Simulation summary

orthorhombic Au2K2Cs(100) surface (Cmc21, orthorhombic), 5.1 Å film | r²SCAN | work function 1.7 eV
Hf3Zr4TiN8 (R-3m), C substituting for N (next to 3 Hf and 3 Zr), 1 in 16 | r²SCAN (remark: doubtful) | substitution energy 1.4 eV
trigonal Pd2Si (P31m, trigonal), Bi_Pd (4-fold site), 1 in 18 | r²SCAN | density of states within about 0.4 eV of the Fermi level 0.259 states/eV per atom
monoclinic Ag2Au6Mn (C2/m, monoclinic) | DFT-LDA (remark: doubtful: it includes the strain energy of another functional's geometry) | formation energy 0.0 eV per atom
orthorhombic CoTiGeSi(100) surface (Pmn21, orthorhombic), 3.8 Å film | WC | work function 4.6 eV
orthorhombic ZnCdLa2SbPO2 (I212121, orthorhombic) | HSE12s | computed band gap 1.4 eV
tetragonal CuTbAs2 (P4/nmm, tetragonal), neutral V_Tb, 32-atom cell | GGA-PBEsol | mean outward shift of the defect site's first shell of neighbours -0.030 Å | largest shift of a host atom 0.046 Å
rhombohedral InAgS2 (R3m, rhombohedral), neutral Ag_i, 28-atom cell | r²SCAN | largest shift of a host atom 1.846 Å
trigonal ordered HfTe1.75S0.25 (P3m1, trigonal) | HSE06+D3(BJ) (remark: doubtful: it includes the strain energy of another functional's geometry) | energy of mixing from HfS2 and HfTe2 in the P-3m1 structure 12.78 meV/atom
orthorhombic Zn5Pd6Hf (Cmmm, orthorhombic) | HSE12 | computed band gap 0.0 eV
In5NP4 (R3m), (11-20) surface, 4.0 Å film | HSE | computed smallest direct gap 2.498 eV
orthorhombic ZrSrO3 (Pnma, orthorhombic), P_O (site 2 of 2), 8.33% P | HSE | lattice constant a 6.110 Å | lattice constant b 8.221 Å | lattice constant c 5.980 Å | mean distance from the doped site to its 2 nearest neighbours 2.565 Å | change in volume per atom 8.177 %